Computed values

[isotropic Eliashberg theory in PBEsol] Lu2RhIr (Fm-3m): superconducting transition temperature from isotropic Eliashberg theory = 0.0 K
[r²SCAN] BaFeCoAs2 (I-4m2, no. 119): calculated band gap = 0.00 eV